{"formula": "amorphous Ga-Zn oxide (Ga:Zn = 2:1)", "case": "O atom (bonded to 2 Ga and 1 Zn; 3.26 Å from the defect) (the lower in coupling of 2 such) at an O vacancy (charge +2; the missing O was bonded to 3 Ga; nearest metals Ga at 2.4 Å, Ga at 2.5 Å, Ga at 2.6 Å, Ga at 2.8 Å and Zn at 3.0 Å)", "xc": "r²SCAN", "remark": "such values missed their lab check; a learned potential made the glass; includes a lasting rearrangement of the glass", "oxygen-17 quadrupolar coupling C_Q [MHz]": 3.23, "electric-field-gradient (EFG) asymmetry η": 0.42}
{"formula": "substrate-free HfO2 film with a thickness of 6 cation layers, cut parallel to the (100) plane of the polar Pca21 crystal", "case": "polar c direction, nothing adsorbed, each 51 Å² 1×2 cell with 1 O vacancy and 2 Gd in place of Hf, Gd in the top cation plane", "xc": "r2SCAN+rVV10", "remark": "not checked against measurements; the doped film is only metastable; the k-mesh can miss a band edge; 4f levels left out", "ionization energy (IE) on the side nearer the dopant atoms [eV]": 6.68, "ionization energy (IE) on the side opposite the dopants [eV]": 7.67, "electron affinity of the surface near the dopants [eV]": 2.61, "electron affinity (EA) at the face farther from the dopants [eV]": 3.60, "calculated energy gap (counting any surface states) [eV]": 4.1}